Simulation summary

TaGeSi in No. 153 by r2SCAN => ħω_p (intraband, unscreened) 3.65 eV, minimum unscreened plasma energy over polarizations 3.45 eV, lowest plasmon frequency 20.30 eV, solar-weighted absorptance of an optically thick sample 48 %, visible light transmittance of a 10 nm film 14 %, width of the hyperbolic frequency range 0.00 eV
ZrRhGa in No. 189 by r2SCAN => lightness in the CIE L*a*b* color space 78, a* (CIELAB colour) -4, CIELAB yellow-blue coordinate b* 0.00, C* (CIELAB color) 4